Computed values

FeCoPd4Pt10 in C2/m was studied in DFT (r2SCAN), where its energy of formation equals -0.07 eV/atom.

Within DFT (r2SCAN), Ge7Se6Te in C2/m is found to have an energy of formation of -0.11 eV/atom.

Ca4PdS6 in R-3c was studied in SevenNet-l3i5+D3(BJ) (machine-learned potential), where its energy of formation equals -1.65 eV/atom.

Within DFT (PBEsol), UNi2B2C in I4/mmm is found to have an energy of formation of -0.40 eV/atom.

Within MACE-MPA-0+D3(BJ) (machine-learned potential), Cs2BaSn2Te4 in C2/m is found to have an energy of formation of -0.91 eV/atom.

Within optB88-vdW, Ge3Si2C in Cm (remark: doubtful: it includes the strain energy of another functional's geometry) is found to have an energy of formation of 0.29 eV/atom.

MgCdHg2Se4 in I-42m was studied in hybrid DFT (HSE06), where its energy of formation equals -0.69 eV/atom.

AuAg3 in Pmm2 was studied in DFT (PBEsol), where its energy of formation equals -0.03 eV/atom.

KAlTe2 in I4/mcm was studied in SevenNet-l3i5+D3(BJ) (machine-learned potential), where its energy of formation equals -0.80 eV/atom.

CaMgTa4O10 in Amm2 was studied in vdW-DF-cx (remark: doubtful: it includes the strain energy of another functional's geometry), where its energy of formation equals -2.65 eV/atom.

Sc4SiGeS2 in P2/m was studied in SCAN (remark: doubtful: it includes the strain energy of another functional's geometry), where its energy of formation equals -1.47 eV/atom.

Mg2NiO3 in Immm was studied in DFT-LDA (remark: doubtful: it includes the strain energy of another functional's geometry), where its energy of formation equals -2.46 eV/atom.

Within DFT (r2SCAN), CuRuTi2 in P4/mmm is found to have an energy of formation of -0.44 eV/atom.

Within DFT (r2SCAN), GaSiTe3 in C2/m (remark: doubtful: it includes the strain energy of another functional's geometry) is found to have an energy of formation of -0.19 eV/atom.

LiHg2AlSe4 in I-4 was studied in DFT (PBEsol), where its energy of formation equals -0.63 eV/atom.

CoPt3Ni4 in Imm2 was studied in DFT (r2SCAN), where its energy of formation equals -0.12 eV/atom.

Cd5Pb3S7Te in Cm was studied in WC (remark: doubtful: it includes the strain energy of another functional's geometry), where its energy of formation equals -0.46 eV/atom.

Within BEEF-vdW, CoNi3Cu4 in Cmm2 is found to have an energy of formation of 0.07 eV/atom.

Within SevenNet-l3i5 (machine-learned potential), TaPt5 in P4/mmm is found to have an energy of formation of -0.30 eV/atom.

Ca2As2O7 in P-1 was studied in DFT (r2SCAN), where its energy of formation equals -2.30 eV/atom.

Within optB88-vdW, rock-salt SiC in Fm-3m (remark: doubtful: it includes the strain energy of another functional's geometry) is found to have an energy of formation of 0.52 eV/atom. Measurements on SiC (phase not stated) find a formation enthalpy of -65.3 kJ/mol (298 K, marked uncertain).

ZrV2WN2 in I-4m2 was studied in DFT (PBEsol), where its energy of formation equals -0.91 eV/atom.

NaCu4S4 in P-3m1 was studied in AM05, where its energy of formation equals -0.37 eV/atom.

CsKTl2Pb2 in P4mm was studied in hybrid DFT (HSE06) (remark: doubtful: it includes the strain energy of another functional's geometry), where its energy of formation equals -0.16 eV/atom.